monoclinic GeSiO4 (space group P2, No. 3) | r2SCAN | distance from oxygen to the closest atom in its first coordination shell 1.616 angstrom | longest O–X distance (X = first-shell neighbor) 1.742 angstrom
monoclinic Li3Cu4NbO8 (space group C2/m, No. 12) | PBEsol | distance from oxygen to the closest atom in its first coordination shell 1.947 angstrom | longest O–X distance (X = first-shell neighbor) 2.185 angstrom
tetragonal WMoO6 (space group P4mm, No. 99), +1.5% biaxial strain in the (001) plane | PBE (remark: doubtful) | distance from oxygen to the closest atom in its first coordination shell 1.720 angstrom
La3Re2O10 (space group C2/m) | PBE | distance from oxygen to the closest atom in its first coordination shell 1.893 angstrom | longest O–X distance (X = first-shell neighbor) 2.060 angstrom
CaBaHfZrO6 (space group Pm) | r2SCAN | distance from oxygen to the closest atom in its first coordination shell 2.023 angstrom | longest O–X distance (X = first-shell neighbor) 2.233 angstrom
tetragonal CsO2 (space group I4/mmm) | r2SCAN (remark: doubtful: two programs disagree under PBEsol) | distance from oxygen to the closest atom in its first coordination shell 1.342 angstrom | longest O–X distance (X = first-shell neighbor) 1.342 angstrom
monoclinic GaAlO3 (space group P2_1, No. 4) | PBEsol | distance from oxygen to the closest atom in its first coordination shell 1.699 angstrom | longest O–X distance (X = first-shell neighbor) 1.897 angstrom
monoclinic TiNb2TaO8 (space group Pm, No. 6) | PBE | distance from oxygen to the closest atom in its first coordination shell 1.938 angstrom | longest O–X distance (X = first-shell neighbor) 2.152 angstrom
monoclinic Mn3Cd3O8 (space group C2/m, No. 12) | PBEsol | distance from oxygen to the closest atom in its first coordination shell 1.909 angstrom | longest O–X distance (X = first-shell neighbor) 2.271 angstrom
monoclinic NbVO5 (space group Cm, No. 8), +1.5% biaxial strain in the (001) plane | PBEsol (remark: doubtful) | distance from oxygen to the closest atom in its first coordination shell 1.596 angstrom
monoclinic SnSiO4 (space group C2, No. 5) | PBEsol | distance from oxygen to the closest atom in its first coordination shell 1.625 angstrom | longest O–X distance (X = first-shell neighbor) 1.912 angstrom
monoclinic potassium chromite (KCrO2) (space group C2/m, No. 12) | PBEsol | distance from oxygen to the closest atom in its first coordination shell 2.021 angstrom | longest O–X distance (X = first-shell neighbor) 2.021 angstrom